First-principles data

formula  space group  method  E_f [eV per atom]
trigonal NbMoS3Se  P3m1, no. 156  PBE+D3(BJ)  -1.0